Calculated properties

Formula; Space group; Case; Method; Remark; Result
a 5-atom Ru cluster on β-Si3N4(10-10) with 4.5 NH2 and 4.5 NH per nm²; -; lowest form found, unreacted with the surface; rev-vdW-DF2; "the same calculation in r2SCAN+rVV10 missed its lab check; may include a change of the surface itself; an atom lies within the surface; rests on an intact structure that is metastable against reacting with the surface"; "island binding energy per atom with respect to well-separated adatoms (> 0 if bound) 2.25 eV; energy required to detach a single atom from the cluster onto the bare surface as an isolated adatom 3.28 eV; energy per atom relative to the bulk metal 2.78 eV; per-atom atomisation energy of the adsorbed cluster into gas-phase atoms, leaving the clean slab 4.38 eV; E_frag (3 + 2 atoms, fragments adsorbed) 5.21 eV"
amorphous Al2O3 surface bearing 7.2 OH groups per nm²; -; "MoOF4 adsorbed on a full inhibitor layer of acetylacetone (enol) (bound by Hacac + OH* → C5H7O2* + H2O; 3.6 per nm²), less one molecule per cell,, 1.11 nm² supercell"; transition-state theory on optB88-vdW//r²SCAN+rVV10; "not checked against measurements; one patch of a glass that a learned potential made; the slab has a lower form; with estimated vibrations"; "Arrhenius desorption activation energy of the intact molecule at 400 °C 1.15 eV; common logarithm of k_des in s⁻¹ for the molecularly adsorbed species leaving intact at 250 °C 6.9; common logarithm of k_des in s⁻¹ for the molecularly adsorbed species leaving intact at 400 °C 9.4; common logarithm of k_des in s⁻¹ for the molecularly adsorbed species leaving intact at 550 °C 11.0"
diamond cubic Si; Fd-3m; substitutional manganese; r²SCAN with HSE06 band edges; this method missed its lab check on levels; "zero-phonon energy for hole capture at a centre of charge -1 0.83 eV; d_FC (hole capture, initial charge state -1) 0.11 eV; mean phonon energy ħω for hole capture at q = -1 37 meV; lower-bound estimate of the Huang–Rhys parameter S for hole trapping in charge state -1 3.0; ΔE_b (classical, nonradiative hole capture, q = -1) 1.15 eV; emission linewidth at 300 K for hole capture by the -1 charge state 0.19 eV"
OH adlayer on the Si-terminated NbSi2(10-12) surface; -; surface cell area 1.53 nm²; optB88-vdW//rev-vdW-DF2; "not checked against measurements; lies above a mixture of thinner and denser layers in rev-vdW-DF2"; E_form per adsorbate (mean, 5.9 nm⁻², reference states H2O(g), H2(g)) -1.15 eV
anatase-phase TiO2 with 2 In substituted for Ti and 1 O atom removed in a cell of 16 formula units; -; lowest-energy configuration found, zero stress, space group Pm, axes of the ideal anatase cell with a ≤ b; DFT (PBEsol); not checked against measurements; "unit cell parameter a 3.772 angstrom; unit-cell edge length b 3.784 angstrom; lattice parameter c 9.880 angstrom; V_cell/Z 35.25 Å³; largest absolute difference between a cell angle and 90° 0.1 °"
amorphous InGaO_x (In/Ga = 3/1); -; In atom (bonded to 6 O at 2.06 to 2.55 Å), pristine, quenched model 3; DFT (r2SCAN); "such values missed their lab check, which had only other elements; a learned potential made the glass"; "¹¹⁵In NMR quadrupolar coupling parameter C_Q -325 MHz; EFG tensor asymmetry 0.52"
amorphous form of InGaZnO4; -; "O atom (bonded to 2 In and 1 Zn; 3.45 Å from the defect) at an O vacancy holding one H (charge +1; as H on metal; the missing O was bonded to 2 Ga and 2 Zn; nearest metals Zn at 1.7 Å, Ga at 1.7 Å, Ga at 2.3 Å, Zn at 2.6 Å and Zn at 3.6 Å)"; DFT (r2SCAN); "not checked against measurements; a learned potential made the glass; without the cell's charged background, about 0.2 eV higher per unit of positive charge; with the core hole its sign may differ"; "initial-state O 1s core-level binding energy shift relative to the O average in the defect-free film -0.87 eV; initial-state oxygen 1s core-electron binding energy minus that of the same atom without the defect -0.09 eV"
amorphous SiO2 with 4.1 OH per nm²; -; "reaction O-H* + MoF6 → O-MoF5* + HF at a full inhibitor layer of acetic acid (bound by AcOH + OH* → C2H3O2* + H2O; 3.4 per nm²), less one molecule per cell,, 1.45 nm² cell, gas at 10 Pa"; transition-state theory on r²SCAN+rVV10; "not checked against measurements; one patch of a glass that a learned potential made; the slab has a lower form; with estimated vibrations"; "lg(r_net / s⁻¹) per site, competing pathways excluded, T = 250 °C -3.6; lg(r_net / s⁻¹) per site, competing pathways excluded, T = 400 °C -2.8; lg(r_net / s⁻¹) per site, competing pathways excluded, T = 550 °C -2.2"
reaction Ti(N(CH3)2)2(Cp)* → Ti(N(CH3)2)2* + (Cp)* on Si-terminated C49-TiSi2(021) (axes a < c < b); -; -; r²SCAN+rVV10//rev-vdW-DF2; "the same calculation in rev-vdW-DF2 missed its lab check; only an estimate, as no saddle converged"; activation energy from the adsorbed reactant 1.53 eV
Si–Si bond scission by HF2⁻ in water for the silicon model cluster Si(SiH3)(OH)2–SiH3; -; 3 additional explicit H₂O, etchant at 1 mol L⁻¹, associative reaction path; LC-ωPBE-D3(BJ)/SMD//B3LYP-D4; this method missed its lab check; "Gibbs free energy barrier at 25 °C (largest rise from the reactants or any preceding minimum) 71.0 kJ mol⁻¹; log10 of the Eyring rate constant per bond (s⁻¹) at 25 °C and 1 M etchant 0.4"
intermediate along the RhCl(CO)2 + SiH2Cl2 → Rh(SiHCl2)(CO)2 + HCl silylation pathway in the gas phase; -; singlet, with only the breaking Rh–Cl and forming Rh–Si bonds present among the reacting bonds; ωB97M-V//ωB97X-D3(BJ); not checked against measurements; relative enthalpy ΔH at 298 K (isolated reactants taken as zero) -96.1 kJ mol⁻¹
(10-10) 180° domain wall in wurtzite Al0.583Sc0.417N; -; zigzag IDB*, single disorder realization, 216 sites; PBEsol on r²SCAN+rVV10 geometries; not checked against measurements; "domain-wall energy 150 mJ/m²; mean domain-wall motion barrier (rigid planar wall, one step) 211 mJ/m²"
Sc/Ta co-substituted Pca2₁ HfO2 (Sc on 6.25% of cation sites, Ta on 6.25% of cation sites); -; 0 GPa, Hf28Sc2Ta2O64 quasirandom supercell, single configuration; DFT (LDA); not checked against measurements; mean electronic dielectric constant 5.23
NH2NH adsorbed on Mo(110) with a precoverage of 2.7 CH2CHCH2 nm⁻²; -; surface cell area 1.12 nm²; rev-vdW-DF2; -; "shortest N–Mo bond length between adsorbate and surface 2.15 angstrom; r(N–H) within the adsorbate 1.03 angstrom; d_N–N of the adsorbed species 1.46 angstrom"
amorphous WO3 surface bearing 4.1 OH groups per square nanometer, a model of the native oxide on W metal; -; aniline adsorbed, 1.46 nm² supercell; transition-state theory on rev-vdW-DF2//r²SCAN+rVV10; "not checked against measurements; one patch of a glass that a learned potential made"; "Arrhenius desorption activation energy of the intact molecule at 250 °C 0.88 eV; common logarithm of k_des in s⁻¹ for the molecularly adsorbed species leaving intact at 150 °C 7.2; common logarithm of k_des in s⁻¹ for the molecularly adsorbed species leaving intact at 250 °C 9.2; common logarithm of k_des in s⁻¹ for the molecularly adsorbed species leaving intact at 350 °C 10.6; common logarithm of k_des in s⁻¹ for the molecularly adsorbed species leaving intact at 450 °C 11.5"
a 5-atom Ta cluster on Ru(0001); -; lowest form found, unreacted with the surface; RPBE; the same calculation in r2SCAN+rVV10 missed its lab check; "island binding energy per atom with respect to well-separated adatoms (> 0 if bound) -0.11 eV; energy required to detach a single atom from the cluster onto the bare surface as an isolated adatom -0.09 eV; energy per atom relative to the bulk metal 0.38 eV; per-atom atomisation energy of the adsorbed cluster into gas-phase atoms, leaving the clean slab 7.10 eV; E_frag (3 + 2 atoms, fragments adsorbed) -0.15 eV"
pristine AlN (10-10) facet; -; "surface Al atom (bonded to 3 N, and to Ru of the adsorbate; 0.2 Å below the adsorbate-free surface's top heavy atom; one of 2 alike) beside intact adsorbed RuCp2, θ = 1.08 nm⁻²"; HSE06 ΔSCF on r²SCAN+rVV10 geometries; "its lab check passed, but had no case like this; partly dissociated, with a bond stretched by over 18%"; XPS chemical shift of Al 2p3/2 from the substrate component 0.84 eV
fragmentation of gaseous Ta(SH)4 into Ta(SH)3 and SH⁻ upon electron capture; -; -; r²SCAN-D4//ωB97X-D3(BJ); "not checked against measurements; a ground state's spin is unsure"; thermochemical threshold at 0 K 1.62 eV
m-ZrO2(010) with TiN(001) top and bottom electrodes and 5.5 additional O atoms per nm²; -; mean line of the regular Zr atoms 3 to 5.5 Å from the metal in the monoclinic ZrO2(010) in a stack; PBEsol ΔSCF on r²SCAN geometries; "one small model of the interface; the oxide's binding energies are probably too high"; Fermi-referenced Zr 3d binding energy of the solid minus the vacuum-referenced value for ZrF4 gas -8.98 eV
tetragonal P42/nmc HfO2 with Cd substituting 3.12% of the cation sites and charge-compensating vacancies on 1.56% of the O sites; -; 0 GPa, Hf31CdO63 quasirandom supercell, single configuration; HSE06 on r²SCAN+rVV10 geometries; not checked against measurements; "energy of the highest filled state with respect to the polar Pca2_1 phase's, with the anions as the alignment reference -0.05 eV; conduction-band-minimum shift from the polar Pca21 phase's value, anion-aligned 0.52 eV"
Al3Sc; Pm-3m; free-standing 0.72 nm thick (110) film, 5 atomic layers, both faces Al-terminated, with 4.2 H atoms/nm² adsorbed in an ordered layer on the top face; RPBE on rescaled r²SCAN geometries; not checked against measurements; surface binding energy per adsorbed H atom with respect to ½ H2 (negative if favourable, not ZPE-corrected) -0.19 eV
hydroxylated monoclinic HfO2(-111) with 2.3 terminal and 2.3 bridging OH/nm²; -; reaction O-H* + Hf(OtBu)4 → O-Hf(OtBu)3* + tBuOH (first ligand exchange), 1.31 nm² surface cell; transition-state theory on r²SCAN+rVV10; "this method missed its lab check on barriers; a higher saddle may lie on the way; crowded by its periodic images; the products lie above the transition state"; "log10 of the rate coefficient in s⁻¹ for crossing the barrier out of the adsorbed state at 100 °C -1.6; log10 of the rate coefficient in s⁻¹ for crossing the barrier out of the adsorbed state at 200 °C 1.4; log10 of the rate coefficient in s⁻¹ for crossing the barrier out of the adsorbed state at 300 °C 3.4; log10 of the rate coefficient in s⁻¹ for crossing the barrier out of the adsorbed state at 400 °C 4.8"
gas-phase dissociative ionization e⁻ + AuMe(N2) → Au(N2) + CH3⁺ + 2 e⁻; -; -; CCSD(T)//ωB97X-D3(BJ); "not checked against measurements; a ligand is only loosely held, with no true bond"; thermochemical threshold at 0 K 13.01 eV
amorphous InZnO_x (In/Zn = 2/1); -; "In atom (bonded to 4 O; to 5 O without the defect; 2.55 Å from the defect) at an O vacancy holding one H (charge +1; as H on metal; the missing O was bonded to 2 In and 2 Zn; nearest metals In at 2.1 Å, Zn at 2.2 Å, Zn at 2.6 Å, In at 2.6 Å and Zn at 3.3 Å)"; DFT (r2SCAN); "such values missed their lab check, which had only other elements; a learned potential made the glass"; "¹¹⁵In NMR quadrupolar coupling parameter C_Q 337 MHz; EFG tensor asymmetry 0.33"